Simulation summary

formula  symmetry  system  theory  frequency below which phonons contribute 50% of κ_L [cm⁻¹]  frequency below which phonons contribute 90% of κ_L [cm⁻¹]
W3MoS8  P-6m2  at 600 K  r2SCAN+rVV10  112  150
FeGeF6  P-1  at 600 K  r2SCAN+U  63  360
GdAlO3  R-3c  at 300 K  r²SCAN  100  492
Cd4Te3Se  R3m  at 300 K  r2SCAN+rVV10  25  58